CoMn2O3 [P-3m1] / r2SCAN+U / largest atomic moment 4.23 μB / magnetisation 0.00 T
Y5C [R-3m] / DFT (r2SCAN) / largest atomic moment 0.21 μB / magnetisation 0.00 T / size of the spin polarisation at Fermi level 0.00 % / lead of parallel spins over the best other order -45 meV per magnetic atom